Simulation summary

Crystal, Symmetry, Method, Theoretical minimum vertical gap between the valence and conduction bands [eV]
GaUI4, C2/m, HSE06, 1.80